Simulation summary

With r²SCAN, we obtain for FeB-type CuLa a formation energy of -0.2 eV per atom.
With r²SCAN, we obtain for In₄Ta₁₁ (P2/m) a formation energy of 0.0 eV per atom.
With r²SCAN, we obtain for Pd₃Pt₄Zn (C2/m) a formation energy of -0.2 eV per atom.
With r²SCAN+U, we obtain for CsFeMo2O8 (P-3m1) a formation energy of -2.0 eV per atom.
Calculations on KSnAs (P63mc) with HSE06+D3 yield a formation energy of -0.5 eV per atom.
With r²SCAN, we obtain for AlLiO₄Zr (Imma) a formation energy of -3.1 eV per atom.
Calculations on Sc2TeS2 (Fddd) with r²SCAN yield a formation energy of -1.9 eV per atom.
With r²SCAN, we obtain for ordered Mg₀.₂Cd₀.₈Se (P3m1) a formation energy of -0.9 eV per atom.
With r²SCAN, we obtain for Ca3LaP3 (R3c) a formation energy of -1.5 eV per atom.
Calculations on Ag₆O₈SSi (I4₁/amd) with r²SCANh yield a formation energy of -1.1 eV per atom.
Calculations on CuO₃V (R3c) with r²SCAN yield a formation energy of -1.9 eV per atom.
With HSE, we obtain for O₇Sn₂Sr₃ (Cmcm) a formation energy of -2.4 eV per atom.
With r²SCAN+rVV10, we obtain for ordered HgTe₀.₂Se₀.₈ (P3m1) a formation energy of -0.2 eV per atom.
Calculations on IrNb₉Se₂₀ (P1̄) with r²SCAN+rVV10 yield a formation energy of -0.9 eV per atom.
With r²SCAN, we obtain for Ge₂Pr₃Ru₂ (Pbcm) a formation energy of -0.6 eV per atom.
Calculations on Fe2AlB2 (Cmmm) with r²SCAN yield a formation energy of -0.3 eV per atom.
Calculations on ordered CuGaTe₀.₅Se₁.₅ (C2) with r²SCAN yield a formation energy of -0.5 eV per atom.
Calculations on As₁₆BiMg₇Zn₁₆ (C2/m) with B3LYP yield a formation energy of -0.4 eV per atom.
Calculations on Cu₁₆PbS₈Se₁₆Si₇ (Pm) with r²SCANh yield a formation energy of -0.4 eV per atom.
Calculations on Sb3S2 (C2/m) with r²SCAN+D4 yield a formation energy of -0.2 eV per atom.
With B3LYP, we obtain for C₃GaSi₂₈ (I4̄3m) a formation energy of 0.2 eV per atom.
With r²SCAN, we obtain for Se₅SnY₅ (C2/m) a formation energy of -1.9 eV per atom.
With HSE, we obtain for LiLa2MoO6 (P21/c) a formation energy of -2.8 eV per atom.
Calculations on 4H-SrMnO3 (P63/mmc) with r²SCAN+U yield a formation energy of -2.5 eV per atom.
With HSE, we obtain for BiNaO₆Ti₂ (R3) a formation energy of -2.5 eV per atom.
With r²SCAN, we obtain for AsCaNi (I4₁md) a formation energy of -0.9 eV per atom.
Calculations on BRh₃Sb (P6₃/mmc) with r²SCAN yield a formation energy of -0.4 eV per atom.
With r²SCANh, we obtain for As₈Ba₈F₈NaZn₇ (I4̄m2) a formation energy of -2.1 eV per atom.
Calculations on La₃P₄Pd₄ (Immm) with r²SCAN yield a formation energy of -1.3 eV per atom.
In experiments on WTe2 (Pmn21), the formation enthalpy is -38 kJ/mol, or -0.131 eV/atom (single crystal, 298.15 K, fluorine combustion calorimetry). With r²SCAN+D4, we obtain for WTe2 (Pmn21) (no spin) a formation energy of -0.1 eV per atom.
With LDA, we obtain for ZrMoSi (Pnma) a formation energy of -0.8 eV per atom.
Calculations on Ca₄F₅N (Immm) with r²SCAN+rVV10 yield a formation energy of -3.5 eV per atom.